First-principles data

Q: What does RPBE//rev-vdW-DF2 give for SiC adsorbed on the Mo (110) facet (remark: the same calculation in rev-vdW-DF2 missed its lab check)?
A: The ΔE_form with CH₄, SiH₄ and H₂ gases as the energy reference is 0.63 eV.

Q: What does RPBE//rev-vdW-DF2 give for c-C(CC)CCHCHCH on IrAl(110) with mixed Al/Ir termination (remark: the same calculation in rev-vdW-DF2 missed its lab check)?
A: The formation energy (reference species: CH₄(g), H₂(g)) is 11.31 eV.

Q: What does DFT-r2SCAN give for chlorine incorporated in place of oxygen in an amorphous oxide of In, Ga and Zn in the atomic ratio 1:3:2 (averaged over sites, EF = CBM, ½Cl₂ and ½O₂ references) (remark: a learned potential made the glass; not checked against measurements; some of its traps are shallow in r2SCAN, and may ionise in a larger cell)?
A: The energy of formation for charge state -1 is 2.99 eV.

Task: estimate the DD-PBE0 result for low-density a-InGaZnO₄ (4.75 g/cm³) with interstitial O (at a site where it rests at charge 0 as a peroxide ion, with O bonded to Zn at 1.95 Å, In at 2.15 Å, and O bonded to Zn at 2.12 Å, In at 2.29 Å, In at 2.31 Å, Fermi level at the conduction band minimum, against ½O2) (remark: a learned potential made the glass; not checked against measurements, and a related check on crystals missed; one site in one model).
Answer: energy of formation for charge state 0 1.04 eV and energy of formation for charge state -2 -2.27 eV

Task: estimate the r2SCAN+rVV10//rev-vdW-DF2 result for star-C4 adsorbed on Ni-terminated δ-Ni2Si(100) (axes b < a < c) (star-C4: three bare carbon atoms around a fourth) (remark: the same calculation in rev-vdW-DF2 missed its lab check; the surface itself rearranges).
Answer: formation energy (reference species: CH₄(g), H₂(g)) 9.62 eV

Q: What does r2SCAN+rVV10//rev-vdW-DF2 give for AlCpCl adsorbed on Al-terminated RuAl(100) (remark: the same calculation in rev-vdW-DF2 missed its lab check)?
A: The energy of formation from Al(s), CH₄(g), HCl(g) and H₂(g) is 4.27 eV.

Q: What does r2SCAN+rVV10//rev-vdW-DF2 give for SiCl on the mixed silicon/titanium-terminated Ti₅Si₃ (0001) surface (remark: the same calculation in rev-vdW-DF2 missed its lab check; run without spin, with rev-vdW-DF2's change with spin added; the program warned about an electronic state)?
A: The ΔE_form with SiH₄, HCl and H₂ gases as the energy reference is -1.74 eV.

Task: estimate the DFT-r2SCAN result for an O vacancy near the interface in HfO₂/SiO₂/Si(110) (2.2 Å into the amorphous SiO2 from interface 2, the first interface of SiO2 with HfO2, at a site bonded to 1 Hf + 1 Si, Fermi level at the VBM of Si, against O2 molecules) (remark: one site in one model; not checked against measurements).
Answer: formation energy for a defect charge of +2 8.27 eV, formation energy for a defect charge of +1 7.02 eV and formation energy for a defect charge of 0 6.20 eV

Q: What does HISS give for interstitial F in amorphous In-Ga-Zn-O with an In:Ga:Zn atomic ratio of 4:1:1 (site of a twofold-coordinated fluoride anion at charge -1, F–Zn and F–In distances of 2.05 and 2.19 Å respectively, Fermi energy at the conduction band edge, with respect to ½F₂) (remark: a learned potential made the glass; not checked against measurements; one site in one model)?
A: The energy of formation for charge state -1 is -3.47 eV.

Task: estimate the RPBE//rev-vdW-DF2 result for CH₃CH(CH₃)N/CoSi₂(111) (Si-terminated) (remark: the same calculation in rev-vdW-DF2 missed its lab check).
Answer: ΔE_form with CH₄, NH₃ and H₂ gases as the energy reference 3.28 eV

Task: estimate the optB88-vdW//rev-vdW-DF2 result for Ru(101̄5) with adsorbed cyclo-CCH(O)CHCHCH (remark: the same calculation in rev-vdW-DF2 missed its lab check).
Answer: ΔE_form with H₂O, CH₄ and H₂ gases as the energy reference 4.58 eV

Q: What does optB88-vdW//rev-vdW-DF2 give for an adsorbed H atom on the Si-terminated tetragonal MoSi₂(112) surface precovered with 7.3 Si atoms/nm² (slab cell with a surface area of 1.24 nm²) (remark: the same calculation in rev-vdW-DF2 missed its lab check on clean surfaces; the surface itself rearranges; the layer rearranges into a lower form than its reference; the search may have missed a lower arrangement of the layer)?
A: The ΔE_form, H₂(g) reference is -0.41 eV and the ΔE_ads relative to the clean surface (positive = weaker adsorption) is 0.13 eV.

Q: What does rev-vdW-DF2 give for CH₃NH adsorbed on the Ni (111) facet (remark: this method missed its lab check)?
A: The ΔE_form with CH₄, NH₃ and H₂ gases as the energy reference is 0.47 eV.

Q: What does optB88-vdW//rev-vdW-DF2 give for Si-terminated PtSi(011) slab (axes b < a < c) carrying adsorbed SiHF₂ (remark: the same calculation in rev-vdW-DF2 missed its lab check)?
A: The ΔE_form with HF, SiH₄ and H₂ gases as the energy reference is -3.43 eV.

Q: What does rev-vdW-DF2 give for SiCl on Si-terminated RhSi(011) (MnP prototype, axes b < a < c) (remark: this method missed its lab check)?
A: The ΔE_form with SiH₄, HCl and H₂ gases as the energy reference is -1.59 eV.

Q: What does DFT-HSE06 give for missing oxygen atom in amorphous In-Ga-Zn oxide with In, Ga and Zn in the atomic ratio 2:1:1 (averaged across sites, EF at the CBM, relative to half the O₂ energy) (remark: a learned potential made the glass; not checked against measurements)?
A: The energy of formation for charge state +2 is 2.93 eV.

Q: What does r2SCAN+rVV10//rev-vdW-DF2 give for SiHN(C(CH3)(NCH3))(CH3) adsorbed on Sc/Si-terminated ScSi(010) (axes c < a < b) (remark: the same calculation in rev-vdW-DF2 missed its lab check; the program warned about an electronic state)?
A: The reaction energy of formation from gaseous CH₄, NH₃, SiH₄ and H₂ is 2.86 eV.

Task: estimate the DD-PBE0 result for nitrogen incorporated in place of oxygen in an amorphous oxide of In, Ga and Zn in the atomic ratio 2:3:1 (where the host O had bonds of 1.87 Å to Ga and 2.12 and 2.14 Å to In, Fermi level at the bottom of the conduction band, with respect to 1/2 N₂ and 1/2 O₂) (remark: a learned potential made the glass; not checked against measurements, and a related check on crystals missed; a single hole may be bound too weakly; one site in one model).
Answer: energy of formation for charge state 0 4.62 eV

Q: What does DFT-r2SCAN give for Cl on O's site in amorphous In-Ga-Zn oxide (In:Ga:Zn = 1:3:6) (at an O site originally bonded to Ga at 1.82 Å, Ga at 1.83 Å, Zn at 1.98 Å, Fermi level at the conduction band minimum, against ½Cl2 and ½O2) (remark: a learned potential made the glass; not checked against measurements; one site in one model)?
A: The energy of formation for charge state +1 is 2.64 eV.

Q: What does DD-PBE0 give for substitutional N on the O site in amorphous In-Zn-O (In:Zn = 1:2) (where the host O had bonds of 1.88 Å to Zn and 2.03 and 2.05 Å to In, Fermi level at the bottom of the conduction band, with respect to 1/2 N₂ and 1/2 O₂) (remark: a learned potential made the glass; not checked against measurements, and a related check on crystals missed; a single hole may be bound too weakly; one site in one model)?
A: The energy of formation for charge state 0 is 4.59 eV.

Task: estimate the r2SCAN+rVV10//rev-vdW-DF2 result for CH₃NCH(O)O adsorbed on the Cu (111) facet (remark: the same calculation in rev-vdW-DF2 missed its lab check; some starts fell apart, so it may be short-lived).
Answer: reaction energy of formation from gaseous CH₄, NH₃, H₂O and H₂ 3.96 eV

Q: What does RPBE//rev-vdW-DF2 give for AlCpI adsorbed on Al/Ni-terminated NiAl(110) (remark: the same calculation in rev-vdW-DF2 missed its lab check; some starts fell apart, so it may be short-lived)?
A: The energy of formation from Al(s), CH₄(g), HI(g) and H₂(g) is 5.01 eV.

Q: What does DD-PBE0 give for nitrogen incorporated in place of oxygen in an amorphous oxide of In, Ga and Zn in the atomic ratio 10:1:1 (at an O site originally bonded to In at 2.08 Å, Zn at 2.09 Å, In at 2.11 Å, In at 2.52 Å, Fermi level at the conduction band minimum, against ½N2 and ½O2) (remark: a learned potential made the glass; not checked against measurements, and a related check on crystals missed; one site in one model; may include the glass's own relaxation)?
A: The energy of formation for charge state +1 is 5.37 eV and the energy of formation for charge state -1 is 3.97 eV.

Q: What does r2SCAN+rVV10//rev-vdW-DF2 give for CHCHO adsorbed on the Ir (211) facet (remark: the same calculation in rev-vdW-DF2 missed its lab check)?
A: The ΔE_form with CH₄, H₂O and H₂ gases as the energy reference is 1.69 eV.

Task: estimate the r2SCAN+rVV10//rev-vdW-DF2 result for Ti(NH)I₄ on the mixed nitrogen/titanium-terminated TiN (100) surface (remark: the same calculation in rev-vdW-DF2 missed its lab check).
Answer: energy of formation from Ti(s), HI(g), NH₃(g) and H₂(g) -9.01 eV

Q: What does optB88-vdW//rev-vdW-DF2 give for atomic H adsorbed on Rh(211) precovered with 20.6 Si per nm² (1.07 nm² cell) (remark: the same calculation in rev-vdW-DF2 missed its lab check on clean surfaces; the surface itself rearranges; the layer rearranges into a lower form than its reference)?
A: The ΔE_form, H₂(g) reference is -0.31 eV and the ΔE_ads relative to the clean surface (positive = weaker adsorption) is 0.21 eV.

Task: estimate the RPBE//rev-vdW-DF2 result for SiF₂CH₃/t-WSi₂(112) (Si-terminated) (remark: the same calculation in rev-vdW-DF2 missed its lab check).
Answer: reaction energy of formation from gaseous CH₄, SiH₄, HF and H₂ -2.50 eV

Q: What does HSE06 (relaxed in HSE06) give for an intact N₂ molecule in the interstitial space of amorphous In–Ga–Zn oxide (In/Ga/Zn = 3/1/1) (at the edge of a void, where it stays intact as N₂ at net charge 0, one N attached to Zn at 2.47 Å and the other with no metal neighbor, electron chemical potential at the CBM, N₂ gas reservoir) (remark: a learned potential made the glass; not checked against measurements; without dispersion; one site in one model)?
A: The energy of formation for charge state 0 is 1.55 eV.

Q: What does DFT-HSE06 give for self-trapped holes (a peroxide at charge +2) in amorphous In-Ga-Zn oxide (In:Ga:Zn = 5:1:3) (on atoms within a few Å of an O site at the top of the valence band, originally bonded to Zn at 1.98 Å, Ga at 1.99 Å, Zn at 2.16 Å, In at 2.16 Å, Fermi level at the conduction band minimum, against the perfect film) (remark: a learned potential made the glass; not checked against measurements, and a related check on crystals missed; a single hole may be bound too weakly; one site in one model)?
A: The energy of formation for charge state +1 is 1.65 eV.

Task: estimate the DFT-r2SCAN result for a-In-Ga-O (In:Ga = 2:1) containing an O_i defect (site forming a peroxide O–O dimer in charge state 0, first O bound to In (2.15, 2.15 Å), second to Ga (1.93 Å) and In (2.30 Å), Fermi energy at the conduction band edge, with respect to ½O₂) (remark: a learned potential made the glass; not checked against measurements, and a related check on crystals missed; one site in one model).
Answer: energy of formation for charge state 0 0.97 eV and energy of formation for charge state -2 0.21 eV

Task: estimate the DFT-HSE06 result for interstitial H near the interface of SiO₂ on the polar faces of 4H-SiC (4.6 Å into the 4H-SiC from interface 1, the Si face, (0001), of 4H-SiC against SiO2, bonded to 1 C + 1 Si at charge +1, bonded to 3 Si at charge -1, Fermi level at the VBM of 4H-SiC, against H2 molecules) (remark: one site in one model; its depth differs with its charge; not checked against measurements).
Answer: formation energy for a defect charge of -1 4.06 eV

Task: estimate the HISS result for interstitial O in amorphous In-Ga-Zn-O with an In:Ga:Zn atomic ratio of 1:4:1 (at a site where it rests at charge 0 as a peroxide ion, with O bonded to Ga at 1.91 Å, Zn at 1.94 Å, and O bonded to Ga at 1.86 Å, In at 2.26 Å, Fermi level at the conduction band minimum, against ½O2) (remark: a learned potential made the glass; not checked against measurements, and a related check on crystals missed; one site in one model; includes a lasting rearrangement of the glass).
Answer: energy of formation for charge state 0 0.94 eV